Simulation summary

1. aqueous cleavage of the Si-O bond of Si(CH2SiH3)(OH)2-OSiH3 (a cluster model of a low-k film or a silane's monolayer) by HF, explicit solvation by 3 further H2O, 1 mol dm⁻³ etchant, by an associative mechanism: ωB97M-V/C-PCM//B3LYP-D4 (remark: this method missed its lab check) Δ‡G at 25 °C (greatest increase from the reactants or any preceding local minimum) 73.7 kJ mol⁻¹, per-bond log10 TST rate (rate in s⁻¹) for 1 M etchant at T = 25 °C -0.1
2. bimolecular gas-phase insertion step SiCl$_{2}$ + MoF$_{5}$ → Mo(SiCl$_{2}$F)F$_{4}$: collision theory for hard spheres 5 Å across (remark: not checked against measurements; no saddle was found, and the real rate may be far lower; may be far slower at low pressure) log10 k$_{∞}$ at 100 °C (upper limit, k$_{∞}$ in cm³ molecule⁻¹ s⁻¹) -9.6, log10 k$_{∞}$ at 200 °C (upper limit, k$_{∞}$ in cm³ molecule⁻¹ s⁻¹) -9.5, log10 k$_{∞}$ at 300 °C (upper limit, k$_{∞}$ in cm³ molecule⁻¹ s⁻¹) -9.5, log10 k$_{∞}$ at 400 °C (upper limit, k$_{∞}$ in cm³ molecule⁻¹ s⁻¹) -9.4
3. H-terminated Si$_{0.5}$Ge$_{0.5}$(100)-(2×1) surface with one H per dimer atom, etch step (*Si)SiF3 + HF(g) → *SiH + SiF4(g) (HF breaking the last Si-Si back bond; once the site has reacted with 2 HF), Si site with initial bonds d(Si–F) = 1.58, 1.59 and 1.59 Å, d(Si–Si) = 2.33 Å, A$_{cell}$ = 1.22 nm²: transition-state theory on RPBE//r2SCAN+rVV10 (remark: r2SCAN+rVV10 missed its lab check on barriers; one random arrangement of the alloy) log10 of the reaction rate per free site (s⁻¹) from the gas at 1 Torr and 25 °C -23.2, log10 of the reaction rate per free site (s⁻¹) from the gas at 1 Torr and 250 °C -12.2, log10 of the reaction rate per free site (s⁻¹) from the gas at 1 Torr and 600 °C -6.2
4. fragmentation of adsorbed TiI4 into adsorbed TiI3 and one iodine adatom on the Si-terminated (111) face of C54 TiSi2 precovered with titanium at an areal density of 17.6 atoms/nm², slab cell with a surface area of 1.36 nm²: r2SCAN+rVV10//rev-vdW-DF2 (remark: the same calculation in rev-vdW-DF2 missed its lab check on clean surfaces' barriers; an adsorbed state may be short-lived; it may split as it lands) barrier height from the adsorbed reactant to the transition state 0.15 eV
5. chlorine incorporated in place of oxygen in an amorphous oxide of In, Ga and Zn in the atomic ratio 1:1:2, charge -1, as a chloride ion, with two electrons trapped near it, with Cl bonded to In at 2.45 Å, Zn at 2.75 Å, In at 2.79 Å: DFT-r2SCAN (remark: a learned potential made the glass) largest harmonic vibrational wavenumber with only the defect atoms free to move 272 1/cm, net atomic charge of that Cl from Bader analysis -0.65 e
6. bare Ru(0001), reaction HfCp(NMe2)3 → C11H22HfN3* + H* (by C-H scission; HfCp(NMe2)3 = (cyclopentadienyl)tris(dimethylamido)hafnium) at a full inhibitor layer of hexafluoroacetylacetone (enol) (bound by Hhfac → C5HO2F6* + ½ H2; 2.5 per nm²), less one molecule per cell,, 1.57 nm² cell, gas at 10 Pa: transition-state theory on rev-vdW-DF2//r2SCAN+rVV10 (remark: not checked against measurements; a product has no bond to the surface, and might desorb; with estimated vibrations) log10 of the reverse rate constant in s⁻¹ at 250 °C 8.0
7. H/Al(100) with 0.8 H atoms nm⁻² adsorbed on the originally clean surface, reaction 1/2 H2(g) → H(surface), 1.27 nm² slab cell: rev-vdW-DF2//r2SCAN+rVV10 (remark: r2SCAN+rVV10 missed its lab check) mean differential reaction energy over the range from zero to this coverage 0.08 eV
8. Mg/Hf co-substituted wurtzite AlN with cation-site fractions of 8.33% Mg and 8.33% Hf, (0001) film, biaxial strain ε = -2%, one quasi-random cation arrangement in an Al$_{40}$Mg$_{4}$Hf$_{4}$N$_{48}$ cell: DFT (LDA) (remark: not checked against measurements) open-circuit longitudinal sound velocity along the c axis 9.40 km s⁻¹
9. adsorbed nickel cluster of 3 atoms on clean InP(110), energetically lowest form found, including reactive binding to the surface: r2SCAN+rVV10 (remark: this method missed its lab check; an atom lies within the surface; it reacts with the surface, and a lower structure may well be missing) E$_{b}$ = [n E$_{adatom}$/slab − E$_{cluster}$/slab − (n − 1) E$_{slab}$]/n 0.60 eV, formation energy per atom relative to the bulk metal 0.56 eV, per-atom atomisation energy of the adsorbed cluster into gas-phase atoms, leaving the clean slab 4.29 eV
10. vitreous InGaZnO$_{4}$, reaction In-O + H2O → In-OH + H-O of one molecule with one In-O bond, one In–O bond (2.13 Å, chosen for a low saddle-point energy), In under attack 5-fold coordinated by O, leaving O shared by 1 Ga and 2 In at 94° and 120° to the bond: r2SCAN on r2SCAN+rVV10 geometries (remark: barely checked against measurements; a learned potential made the glass; other bonds change too; probably about 0.2 eV too low, to judge by coupled cluster on molecules; the search is unsure in glasses with a metal; includes the molecule's move from another atom, where it may react more easily; the attacked bond doesn't fully break) energy barrier relative to the most stable pre-reaction complex at the bond 0.78 eV
11. Ti-site Re in free-standing TiS$_{3}$ single layer: r2SCAN+rVV10 stable charge state at midgap Fermi level 1 e
12. gas-phase dissociation Mo(O)EtCl⁺ → Mo(O)Et + Cl⁺: ωB97M-V//ωB97X-D3(BJ) (remark: not checked against measurements) ΔE$_{diss}$(0 K) 10.08 eV
13. dissociation step *Mo(CO)2(NO) → *Mo(CO)2 + *NO on the (321) facet of Mo: optB88-vdW//rev-vdW-DF2 (remark: this method puts whole depositions too far uphill) reaction energy with each species adsorbed separately 0.04 eV
14. amorphous gallium zinc oxide with an atomic Ga:Zn ratio of 1:1, H atom (neighbours Zn at 1.68 Å (which has 3 O), Zn at 1.71 Å (3 O); nearest O at 2.60 and 2.87 Å) at an O vacancy holding one H (charge +1; as H on metal; the missing O was bonded to 2 Ga and 2 Zn; nearest metals Zn at 1.8 Å, Zn at 2.0 Å, Ga at 2.5 Å, Zn at 3.0 Å and Ga at 3.0 Å): HSE06 on r2SCAN geometries (remark: such values missed their lab check, which had only other elements; a learned potential made the glass) ²H C_Q 0.063 MHz, EFG tensor asymmetry 0.38
15. interstitial H near the HfO$_{2}$/Si(001) interface, 0.6 Å into the Si from interface 1, the upper (001) face of Si against HfO2, bonded to 1 O at charge +1, bonded to 1 Hf + 1 Si at charge -1: TASK (remark: one site in one model; its depth differs with its charge; the same calculation in HSE06 missed its lab check) effective correlation energy U_eff at charge state 0 -1.77 eV
16. As substituting for one Mo atom at a depth of 5.0 Å in Si-terminated tetragonal MoSi$_{2}$(112): rev-vdW-DF2 (remark: this method missed its lab check on pure metals) E$_{subst}$ for As replacing Mo, with μ(As) = E(AsH$_{3}$, gas) − (3/2)E(H$_{2}$, gas) and μ(Mo) = E(solid Mo) per atom 3.86 eV
17. SiHN(CH$_{3}$)$_{2}$* → N(CH$_{3}$)$_{2}$* + SiH* over the Si-terminated (011) facet of IrSi (b < a < c): rev-vdW-DF2 (remark: this method missed its lab check) barrier height from the adsorbed reactant to the transition state 0.72 eV
18. interstitial N in the W(110) subsurface, areal nitrogen concentration 1.8 nm⁻², lowest-energy configuration with the atom 2.15–4.3 Å below the surface: rev-vdW-DF2 height h of N above the top atoms of the bare surface -3.25 Å, d$_{min}$(N–W) 1.95 Å, Bader net atomic charge Q(N) -1.54 e
19. gaseous CrOF4, name: tetrafluorooxochromium: binary-encounter-Bethe (BEB) theory on Hartree-Fock orbitals with an ωB97M-V threshold (remark: not checked against measurements; its ionization threshold is unsure; Hartree-Fock's electronic state may differ from DFT's) total electron ionization cross section at 200 eV 7.29 Å², total electron ionization cross section at 500 eV 4.99 Å², total electron ionization cross section at 1000 eV 3.23 Å²
20. YBi$_{2}$Cu$_{2}$O$_{4}$Se$_{2}$ (space group I4/mmm), after r2SCAN structural relaxation: LAK + Boltzmann transport with a constant mean free path (remark: the same calculation in r2SCAN missed its lab check; so anisotropic that a polycrystal's value can lie far from the mean; numerically unsure, as it hardly conducts in one direction) ordinary R$_{H}$ at 295 K (H ∥ a, low-field limit, negative if electron-like) -2.73 ×10⁻¹⁰ m³/C, 295 K low-field ordinary Hall coefficient (B along c, electrons negative, holes positive) 10.4 ×10⁻¹⁰ m³/C, orientation-averaged normal Hall coefficient at 295 K (low field, negative for n-type conduction) 1.64 ×10⁻¹⁰ m³/C
21. aqueous cleavage of the Ti-N bond of Ti(NH2)3-NHTi(NH2)3 (a cluster model of a nitrogen-rich nitride of Ti) by HF with H3O⁺, with 3 extra waters treated explicitly, 1 mol L⁻¹ preassembled etchant, metal first coordinates the incoming group: B3LYP-D4/C-PCM (remark: this method missed its lab check; the vibrations don't confirm a saddle; a lower path may exist; the metal has fewer neighbors than in many solids, so may react far more easily than its film; the metal may hold too few waters; ωB97M-V's barriers on metals are below measured ones; forms with a further bridge, which can be much lower, were left out) Gibbs free energy rise ΔG (25 °C, between the two barrier-defining points of ωB97M-V) 112.0 kJ mol⁻¹
22. (CH3)2NNH2 adsorbed on Cu(111): optB88-vdW//rev-vdW-DF2 (remark: the same calculation in rev-vdW-DF2 missed its lab check) adsorption energy E$_{ads}$ (negative = bound) -0.96 eV, formation energy referenced to gas-phase CH$_{4}$, NH$_{3}$ and H$_{2}$ 2.42 eV
23. HCl-modified α-Al$_{2}$O$_{3}$(0001) (5.1 molecules/nm² adsorbed on the bare surface), 1.37 nm² slab cell: r2SCAN+rVV10 mean Bader charge before modification of surface O bonded to 1 H of the added atoms -1.71 e, Q$_{Bader}$ (mean, after modification) of surface O bonded to 1 added H -1.52 e, pre-modification average O–Al back-bond distance (bonds that remain unbroken) at surface O sites that bind 1 added H 1.791 Å, post-modification average O–Al back-bond distance (unbroken bonds) at surface O sites with 1 added H 1.967 Å
24. (Be, H) co-doped rutile TiO$_{2}$ (1 Ti-site Be and 2 interstitial H in 8 f.u.), energetically most favorable arrangement found, no external stress, P1 space group, axes of the rutile parent cell with a ≤ b, single-domain fixed-cell response at 0 K: DFT (LDA) (remark: the same calculation in r2SCAN+rVV10 missed its lab check; the rutile cell is partly reconstructed; the cell is polar, so this may be a frozen ferroelectric's response; undoped rutile TiO2 comes out much too soft) lowest principal static k-value 43.9, second-largest eigenvalue of the total (electronic + ionic) dielectric tensor 51.5, maximum principal static relative permittivity 72.5